[DFT-r2SCAN] MnPt4Cu4 (space group I4/mmm, no. 139): volume = 13.5 Å³ per atom
[DFT-r2SCAN] HfNbV4 (space group F-43m, no. 216): log moment slope with log volume = 6.78, hydrostatic bulk modulus = 159 GPa
[DFT-r2SCAN] Sc4GaTe2Se (space group P2/m): colour CIELAB (L*) = 65, colour CIELAB (a*) = 3, colour CIELAB (b*) = 1, colour CIELAB (C*) = 4
[DFT-r2SCAN] C14 LuMg2: volume = 24.7 Å³ per atom
[DFT-r2SCAN] ScCdSn (space group Cmmm, no. 65): mean Bader charge (Sc) = 1.39 e, mean Bader charge (Cd) = -0.31 e, mean Bader charge (Sn) = -1.08 e
[DFT-r2SCAN] YAg3Pd4O12 (space group Im-3, no. 204): states at the Fermi level = 0.47 per eV per atom
[DFT-r2SCAN] K2Li2ZrSe4 (space group C2/m, no. 12): energy above hull = 0.0 meV/atom, cohesive energy = 3.84 eV/atom, density = 3.76 g/cm³
[r2SCAN+rVV10] C10H15Cl2N3Zn (space group P-1, no. 2): volume = 9.8 Å³ per atom